{"compound": "SiO2 on 4H-SiC(0001) and (000-1)", "system": "C vacancy with 3 N in place of 3 Si beside it (charge +3; 3.7 Å into the 4H-SiC from the interface at the Si face (0001) of 4H-SiC; nearest its centre are C at 1.8 Å, N at 2.3 Å and Si at 2.4 Å) in a stack", "method": "PBEsol on HSE06 geometries", "remark": "atoms' shifts narrowly missed their lab check; one small model of the interface; includes a wider rearrangement of the stack; atoms move off their sites", "initial-state C 1s binding-energy shift caused by the defect (one atom 5.2 Å from the defect's centre) [eV]": 0.84, "initial-state C 1s binding-energy shift caused by the defect (one atom 6.3 Å from the defect's centre) [eV]": 0.63}
{"compound": "wurtzite GaN", "space_group": "P63mc", "system": "Si_{Ga}-Va_{N} pair, net spin 1 μB at charge +3 and 0 μB at charge +2, in a metastable form at charge +3", "method": "HSE", "remark": "one charge is never the lowest (negative U); the pair isn't bound at some charges; from an extrapolated curve; such barriers missed their lab check, and real ones can be far lower", "classical capture barrier from the configuration-coordinate curves (electron capture at charge +3) [eV]": 1.29}
{"compound": "Si3N4 glass", "system": "reaction Si-N + HCl → Si-Cl + H-N of one molecule with one Si-N bond, at one 1.8 Å bond picked as typical, with the attacked Si bonded to 4 N, and the leaving N to 3 Si at angles of 100° and 135° to the bond", "method": "r2SCAN+rVV10", "remark": "this method missed its lab check on reaction energies; a learned potential made the glass; other bonds change too; the molecule splits at another bond first", "free energy of reaction (each gas at 1 bar, 25 °C) [eV]": 1.87, "free energy of reaction (each gas at 1 bar, 400 °C) [eV]": 2.49, "free energy of reaction (each gas at 1 bar, 900 °C) [eV]": 3.29}
{"compound": "intermetallic NiAl", "space_group": "Pm-3m", "system": "step along [011] on the Al-terminated (100) surface, unreconstructed, one layer high, from the vicinal (3 -1 1) surface with terraces 6.1 Å wide, second lowest-energy edge termination in PBEsol at midway chemical potentials, whose least coordinated atom is Al with 6 neighbours, stoichiometric, for the Al atom with 6 neighbours within 2.98 Å", "method": "GGA-PBEsol", "outward displacement from the bulk site (normal to the vicinal surface) [Å]": -0.15, "mean change in its bond lengths from the bulk [%]": -1.5}